Simulation summary

| formula | case | theory | remark | total ionization cross section at an incident electron energy of 50 eV [Å²] | total ionization cross section at an incident electron energy of 70 eV [Å²] | total ionization cross section at an incident electron energy of 100 eV [Å²] | total ionization cross section at an incident electron energy of 200 eV [Å²] | total ionization cross section at an incident electron energy of 500 eV [Å²] | total ionization cross section at an incident electron energy of 1000 eV [Å²] |
|---|---|---|---|---|---|---|---|---|---|
| gaseous RuCp(CO)2 | name: dicarbonyl(cyclopentadienyl)ruthenium | binary-encounter-Bethe (BEB) theory on Hartree-Fock orbitals with an ωB97M-V threshold | not checked against measurements; Hartree-Fock's electronic state may differ from DFT's | 18.5 | 20.1 | 20.0 | 16.5 | 10.0 | 6.16 |
| gaseous Ru(CO)2(N2) | name: dicarbonyl(dinitrogen)ruthenium | binary-encounter-Bethe (BEB) theory on Hartree-Fock orbitals with an ωB97M-V threshold | not checked against measurements; Hartree-Fock's electronic state may differ from DFT's | 12.6 | 13.8 | 13.9 | 11.7 | 7.25 | 4.49 |
| gaseous W(CO)(N2) | name: carbonyl(dinitrogen)tungsten | binary-encounter-Bethe (BEB) theory on Hartree-Fock orbitals with an ωB97M-V threshold | not checked against measurements; Hartree-Fock's electronic state may differ from DFT's; a ground state's spin is unsure | 10.7 | 11.4 | 11.1 | 9.07 | 5.46 | 3.35 |
| gaseous IrCp(N2) | name: (cyclopentadienyl)(dinitrogen)iridium | binary-encounter-Bethe (BEB) theory on Hartree-Fock orbitals with an ωB97M-V threshold | not checked against measurements; Hartree-Fock's electronic state may differ from DFT's | 18.5 | 19.6 | 19.2 | 15.4 | 9.18 | 5.60 |
| gaseous SbS | name: antimony monosulfide | binary-encounter-Bethe (BEB) theory on Hartree-Fock orbitals with an ωB97M-V threshold | not checked against measurements | 8.79 | 8.53 | 7.71 | 5.51 | 2.99 | 1.75 |
| gaseous W(OMe)3 | name: trimethoxotungsten | binary-encounter-Bethe (BEB) theory on Hartree-Fock orbitals with an ωB97M-V threshold | not checked against measurements; Hartree-Fock's electronic state may differ from DFT's | 16.8 | 18.1 | 17.9 | 14.7 | 8.84 | 5.42 |
| gaseous HfCl2(NMe2) | name: dichloro(dimethylamido)hafnium | binary-encounter-Bethe (BEB) theory on Hartree-Fock orbitals with an ωB97M-V threshold | not checked against measurements; Hartree-Fock's electronic state may differ from DFT's | 16.9 | 17.8 | 17.2 | 13.5 | 7.88 | 4.76 |
| gaseous CoMe(CO)3 | name: tricarbonyl(methyl)cobalt | binary-encounter-Bethe (BEB) theory on Hartree-Fock orbitals with an ωB97M-V threshold | not checked against measurements; its ionization threshold is unsure; Hartree-Fock's electronic state may differ from DFT's; a ground state's spin is unsure | 11.9 | 13.4 | 13.9 | 12.2 | 7.84 | 4.96 |
| gaseous LaMe | name: methyllanthanum | binary-encounter-Bethe (BEB) theory on Hartree-Fock orbitals with an ωB97M-V threshold | not checked against measurements; its ionization threshold is unsure; Hartree-Fock's electronic state may differ from DFT's | 11.8 | 11.3 | 10.2 | 7.38 | 4.07 | 2.40 |
| gaseous Ti(NMe2) | name: (dimethylamido)titanium | binary-encounter-Bethe (BEB) theory on Hartree-Fock orbitals with an ωB97M-V threshold | not checked against measurements; Hartree-Fock's electronic state may differ from DFT's; a ground state's spin is unsure | 12.3 | 12.7 | 12.1 | 9.54 | 5.61 | 3.41 |
| gaseous MoCpBr | name: bromo(cyclopentadienyl)molybdenum | binary-encounter-Bethe (BEB) theory on Hartree-Fock orbitals with an ωB97M-V threshold | not checked against measurements; Hartree-Fock's electronic state may differ from DFT's | 19.0 | 19.7 | 19.0 | 14.9 | 8.64 | 5.22 |
| gaseous GaH2(NiPr2) | name: (diisopropylamido)dihydridogallium | binary-encounter-Bethe (BEB) theory on Hartree-Fock orbitals with an ωB97M-V threshold | not checked against measurements | 20.2 | 21.6 | 21.1 | 16.9 | 10.1 | 6.21 |
| gaseous ZnEt | name: ethylzinc | binary-encounter-Bethe (BEB) theory on Hartree-Fock orbitals with an ωB97M-V threshold | not checked against measurements | 8.77 | 9.11 | 8.80 | 7.10 | 4.39 | 2.77 |
| gaseous IrCp(py) | name: (cyclopentadienyl)(pyridine)iridium | binary-encounter-Bethe (BEB) theory on Hartree-Fock orbitals with an ωB97M-V threshold | not checked against measurements; Hartree-Fock's electronic state may differ from DFT's | 26.9 | 28.6 | 28.0 | 22.4 | 13.2 | 8.06 |
| gaseous FeH | name: iron monohydride | binary-encounter-Bethe (BEB) theory on Hartree-Fock orbitals with an ωB97M-V threshold | not checked against measurements; Hartree-Fock's electronic state may differ from DFT's | 4.31 | 4.28 | 4.04 | 3.26 | 2.05 | 1.30 |
| gaseous RhCp(C4H6) | name: (butadiene)(cyclopentadienyl)rhodium | binary-encounter-Bethe (BEB) theory on Hartree-Fock orbitals with an ωB97M-V threshold | not checked against measurements; Hartree-Fock's electronic state may differ from DFT's | 24.2 | 25.6 | 25.1 | 20.1 | 11.9 | 7.22 |
| gaseous Mo(C6H6)(CO)3 | name: (benzene)tricarbonylmolybdenum | binary-encounter-Bethe (BEB) theory on Hartree-Fock orbitals with an ωB97M-V threshold | not checked against measurements; Hartree-Fock's electronic state may differ from DFT's | 23.5 | 25.4 | 25.2 | 20.6 | 12.4 | 7.60 |
| gaseous Al(vinyl) | name: vinylaluminium | binary-encounter-Bethe (BEB) theory on Hartree-Fock orbitals with an ωB97M-V threshold | not checked against measurements | 8.85 | 8.79 | 8.13 | 6.02 | 3.36 | 2.00 |
| gaseous Cu(acac)(CNMe) | name: (acetylacetonato)(methyl isocyanide)copper | binary-encounter-Bethe (BEB) theory on Hartree-Fock orbitals with an ωB97M-V threshold | not checked against measurements; its ionization threshold is unsure; Hartree-Fock's electronic state may differ from DFT's | 19.9 | 22.0 | 22.4 | 19.3 | 12.2 | 7.68 |
| gaseous Zn(NHMe) | name: (methylamido)zinc | binary-encounter-Bethe (BEB) theory on Hartree-Fock orbitals with an ωB97M-V threshold | not checked against measurements; its ionization threshold is unsure | 8.04 | 8.49 | 8.32 | 6.86 | 4.30 | 2.73 |
| gaseous IrCp(C2H4) | name: (cyclopentadienyl)(ethylene)iridium | binary-encounter-Bethe (BEB) theory on Hartree-Fock orbitals with an ωB97M-V threshold | not checked against measurements; Hartree-Fock's electronic state may differ from DFT's | 21.4 | 22.5 | 21.8 | 17.3 | 10.2 | 6.17 |
| gaseous Ir(C5Me5)(cod) | name: (1,5-cyclooctadiene)(pentamethylcyclopentadienyl)iridium | binary-encounter-Bethe (BEB) theory on Hartree-Fock orbitals with an ωB97M-V threshold | not checked against measurements; Hartree-Fock's electronic state may differ from DFT's | 46.6 | 49.3 | 48.0 | 38.1 | 22.3 | 13.5 |
| gaseous Zr(OH)2 | name: dihydroxozirconium | binary-encounter-Bethe (BEB) theory on Hartree-Fock orbitals with an ωB97M-V threshold | not checked against measurements; its ionization threshold is unsure; Hartree-Fock's electronic state may differ from DFT's; a ground state's spin is unsure | 8.36 | 8.76 | 8.57 | 6.95 | 4.19 | 2.57 |
| gaseous ZrCl2(OH) | name: dichloro(hydroxo)zirconium | binary-encounter-Bethe (BEB) theory on Hartree-Fock orbitals with an ωB97M-V threshold | not checked against measurements; Hartree-Fock's electronic state may differ from DFT's | 11.4 | 12.1 | 11.7 | 9.32 | 5.48 | 3.32 |
| gaseous TiF2(NMe2) | name: (dimethylamido)difluorotitanium | binary-encounter-Bethe (BEB) theory on Hartree-Fock orbitals with an ωB97M-V threshold | not checked against measurements; Hartree-Fock's electronic state may differ from DFT's | 10.6 | 11.9 | 12.1 | 10.3 | 6.46 | 4.02 |
| gaseous IrCp(CO) | name: carbonyl(cyclopentadienyl)iridium | binary-encounter-Bethe (BEB) theory on Hartree-Fock orbitals with an ωB97M-V threshold | not checked against measurements; Hartree-Fock's electronic state may differ from DFT's; a ground state's spin is unsure | 17.5 | 18.7 | 18.4 | 14.9 | 8.89 | 5.44 |
| gaseous NbOBr | name: bromooxoniobium | binary-encounter-Bethe (BEB) theory on Hartree-Fock orbitals with an ωB97M-V threshold | not checked against measurements; Hartree-Fock's electronic state may differ from DFT's | 9.81 | 10.2 | 9.79 | 7.71 | 4.52 | 2.74 |
| gaseous GaMe2(NiPr2) | name: (diisopropylamido)dimethylgallium | binary-encounter-Bethe (BEB) theory on Hartree-Fock orbitals with an ωB97M-V threshold | not checked against measurements | 25.3 | 26.9 | 26.3 | 21.1 | 12.5 | 7.68 |
| gaseous WMe5 | name: pentamethyltungsten | binary-encounter-Bethe (BEB) theory on Hartree-Fock orbitals with an ωB97M-V threshold | not checked against measurements; Hartree-Fock's electronic state may differ from DFT's | 19.9 | 20.8 | 20.1 | 15.8 | 9.15 | 5.52 |
| gaseous Zr(OH) | name: hydroxozirconium | binary-encounter-Bethe (BEB) theory on Hartree-Fock orbitals with an ωB97M-V threshold | not checked against measurements; Hartree-Fock's electronic state may differ from DFT's | 7.90 | 7.77 | 7.24 | 5.54 | 3.21 | 1.94 |
| gaseous RuMe3 | name: trimethylruthenium | binary-encounter-Bethe (BEB) theory on Hartree-Fock orbitals with an ωB97M-V threshold | not checked against measurements; Hartree-Fock's electronic state may differ from DFT's | 14.4 | 15.1 | 14.7 | 11.7 | 6.86 | 4.17 |
| gaseous Zr(NMe2)3 | name: tris(dimethylamido)zirconium | binary-encounter-Bethe (BEB) theory on Hartree-Fock orbitals with an ωB97M-V threshold | not checked against measurements; Hartree-Fock's electronic state may differ from DFT's | 26.9 | 28.4 | 27.6 | 21.9 | 12.8 | 7.78 |